First-principles data

scandium trialuminide (Pm-3m), self-supporting film (orientation (110), thickness 1.3 nm), 9 atomic layers, Al-terminated on both sides, ordered H adlayer of 4.2 atoms/nm² on the top surface; r2SCAN meta-GGA; relaxed interlayer spacing (layers 1 and 2 from the top): 1.378 Å; relaxed interlayer spacing (layers 2 and 3 from the top): 1.484 Å; relaxed interlayer spacing (layers 3 and 4 from the top): 1.451 Å
AuAl2 (Fm-3m), free-standing 1.04 nm thick (111) film, 9 atomic layers, both faces Al-terminated and cut 0.87 Å above the next Au layer; r2SCAN meta-GGA; relaxed interlayer spacing (layers 1 and 2 from the top): 0.661 Å; relaxed interlayer spacing (layers 2 and 3 from the top): 0.799 Å; relaxed interlayer spacing (layers 3 and 4 from the top): 1.794 Å
TiSi2 (Fddd), free-standing 3.09 nm thick (010) film, with a the shortest axis and c the longest, 45 atomic layers, both faces Si-terminated and cut 0.72 Å above the next Ti layer; r2SCAN meta-GGA; relaxed interlayer spacing (layers 1 and 2 from the top): 0.597 Å; relaxed interlayer spacing (layers 2 and 3 from the top): 0.672 Å; relaxed interlayer spacing (layers 3 and 4 from the top): 0.480 Å
Cu<sub>3</sub>Al intermetallic (Pmmn), self-supporting film (orientation (100), thickness 0.84 nm), a shorter than b, 4 atomic layers; r2SCAN meta-GGA; relaxed interlayer spacing (layers 1 and 2 from the top): 2.107 Å; relaxed interlayer spacing (layers 2 and 3 from the top): 2.088 Å; relaxed interlayer spacing (layers 3 and 4 from the top): 2.107 Å
Al<sub>2</sub>Sc intermetallic (Fd-3m), self-supporting film (orientation (110), thickness 1.16 nm), 9-atomic-layer slab with two Al-terminated surfaces; r2SCAN meta-GGA; relaxed interlayer spacing (layers 1 and 2 from the top): 1.180 Å; relaxed interlayer spacing (layers 2 and 3 from the top): 1.413 Å; relaxed interlayer spacing (layers 3 and 4 from the top): 1.335 Å